Calculated properties

At the rVV10 level, trigonal SnVS4 (#164) shows an average DOS within approximately ±0.2 eV of the Fermi level of 0.400 states/eV per atom, a spin polarisation of the electronic states near the Fermi level of 90.19 %, a highest spin magnetic moment among all atomic sites of 1.151 Bohr magnetons, a magnetocrystalline anisotropy K per atom (K > 0 for an easy axis) of -0.009 meV per atom, a magnetocrystalline anisotropy energy per unit volume (positive values favor an easy axis) of -0.071 MJ/m³ and an orbital magnetic moment of the most magnetic element of -0.016 Bohr magnetons.
According to HSE, monoclinic Al3SiCP2N (#6) (Pm ordered phase, 46% dissimilar pairs) has a calculated band gap of 0.62 eV.
According to SCAN, cubic CS2 (carbon disulfide) (#205) (under biaxial strain of +1.6% in the (001) plane, other dimensions fixed) has a calculated minimum direct energy gap of 3.824 eV.
According to HSE06+D3(BJ), monoclinic Hf2TaS5Te (#8) has an average DOS within approximately ±0.2 eV of the Fermi level of 0.245 states/eV per atom.
At the vdW-DF-C09 level, Ba3SSe2 (Immm) (+3% shear strain between [001] and [100]) (remark: doubtful) shows an effective mass of electrons of 0.39 m₀.
At the r2SCAN+SOC level, monoclinic Cu2In3Sn2 (#12) (remark: doubtful: it includes the strain energy of another functional's geometry) shows an enthalpy of formation of 0.09 eV atom⁻¹.
At the SevenNet-l3i5 (machine-learned potential) level, hexagonal Co2Au2CuSb (#187) shows a C11 of 225.9 GPa, a C12 of 168.3 GPa, a C13 of 115.9 GPa, a C33 of 163.4 GPa and a C44 of -28.61 GPa.
According to r²SCAN, tetragonal Ni9ZnAs2 (#123) has a crystal density of 9.279 g/cm3, a mean NN distance of 2.461 angstrom, an a of 3.541 angstrom, a c-axis lattice parameter of 10.61 angstrom and an As-site bond length averaged over the 12 nearest neighbours of 2.501 angstrom.
According to BLYP, cubic ScTiMn4 (#216) (noncoplanar tetrahedral spin state) has a total magnetic moment per atom of 0.00 μB/atom.
According to GGA-PBEsol, cubic Fr2KGaCl6 (#225) has an imaginary part of the refractive index at 193 nm of 0.305, a zero-frequency electronic refractive index (directional average) of 1.723 and a signed birefringence (n_ε − n_ω) of 0.000.
According to GGA-PBEsol, tetragonal Ta2Mn3Al (#123) (-1.2% biaxial strain parallel to (110)) has an a of 3.031 angstrom, a c-axis lattice parameter of 8.669 angstrom, a crystal density of 11.55 g/cm3, a mean NN distance of 2.553 angstrom, a shortest Ta–X distance (X in the first shell) of 2.561 angstrom and a longest Ta bond length in the first coordination shell of 3.035 angstrom.
At the rev-vdW-DF2 level, trigonal Ga2TeSe (#156) (P3m1 ordered phase, 0% dissimilar pairs) shows a mean atomic volume of 27.8 Å³/atom.
According to GGA-PBEsol, tetragonal SrPbSn2O6 (#121) (under biaxial strain of +3% in the (100) plane, other dimensions fixed) has an orientationally averaged effective hole mass (harmonic average) of 1.366 m₀, a median optical transition energy of 6.018 eV, a strain-induced change in total energy of 24.34 meV per atom and an average in-plane stress (σ_xx + σ_yy)/2 (tensile > 0) of 9.351 GPa.
At the PBEsol+DMFT level, orthorhombic MoCu3S4 (#44) shows a maximum PM-phase persistent d-shell moment of 0.596 Bohr magnetons and an instantaneous d-shell moment (maximum over sites) of 1.783 Bohr magnetons.
According to r²SCAN, orthorhombic In4GaScSb6 (#25) has a mean atomic volume of 34.3 Å³/atom.
At the rev-vdW-DF2 level, AsP3 (R3m) (-2.25% biaxial strain in the (0001) plane) (remark: doubtful: it relaxed to a cell whose proportions differ from the given one's by over 8%) shows a mean atomic volume of 20.6 Å³/atom.